ramsdellite-type titanium dioxide, O vacancy (V_O) / the study of a defect in HSE06 (with r2SCAN's lattice and size correction) / ΔE between deepest V_anion level and nearest band edge (HSE06) 0.62 eV